With r2SCAN on HSE06 geometries, we obtain for Mg on Hf's site next to S on O's site in monoclinic HfO2 (P21/c) (charge +1, spin 1/2, on the O site with 3 Hf at a mean 2.08 Å, about C1 symmetry, nucleus: O with 1 S at 1.61 Å, 2 Hf at 2.15 to 2.31 Å and 1 Mg at 2.47 Å, 1.61 Å from the atom with the most spin) (remark: this charge is never the stable one; in a test radical the isotropic part was over 25% off the all-electron value) an isotropic part of the ¹⁷O hyperfine tensor of -18.7 MHz and an anisotropic part b of the ¹⁷O hyperfine interaction (A∥ = a_iso + 2b) of -19.8 MHz.
Calculations on the H_i–La_Al complex in corundum (aluminum oxide) (charge 0, spin 1/2, about C1 symmetry, nucleus: O with 4 Al at 1.87 to 1.97 Å and 1 H at 2.02 Å, 2.02 Å from the atom with the most spin) with DFT-HSE06 (remark: this charge is never the stable one) yield an isotropic part of the ¹⁷O hyperfine tensor of -42.9 MHz, an anisotropic part b of the ¹⁷O hyperfine interaction (A∥ = a_iso + 2b) of -10.3 MHz, a ¹⁷O C_Q of 2.32 MHz, an asymmetry of the EFG tensor of 0.55, a net unpaired spin inside the atomic Voronoi polyhedron of 0.056 electrons and a net s-electron spin within the atom's projector augmented-wave sphere of 0.005 electrons.
Calculations on a Pd_Zr center in monoclinic zirconium dioxide (charge +2, spin 1, about C1 symmetry, nucleus: O with 3 Zr at 2.03 to 2.22 Å, 2.72 Å from the atom with the most spin) with PBEsol on HSE06 geometries (remark: a lower, rearranged state exists) yield an isotropic part of the ¹⁷O hyperfine tensor of -3.39 MHz, an anisotropic part b of the ¹⁷O hyperfine interaction (A∥ = a_iso + 2b) of -6.85 MHz, a ¹⁷O C_Q of -1.64 MHz and a net unpaired spin inside the atomic Voronoi polyhedron of 0.095 electrons.